Computed values

With r2SCAN+rVV10, we obtain for a MnGa(001)/Ta(110) junction a work of separation of 4.63 J/m^2 and a minimum atom–atom distance between film and substrate of 2.68 Å.